Calculated properties

DFT (PBEsol) run on Al₃P₂As (#44), (010) facet, film 5.9 angstroms in thickness finished: E_vac − E_CBM = 5.2 eV
vdW-DF-C09 run on ordered Sc₀.₅Ga₀.₅N (#156), (112̄0) facet, film 8.5 angstroms in thickness (remark: doubtful: it includes the strain energy of another functional's geometry) finished: surface energy per unit area = 1.7 J m-2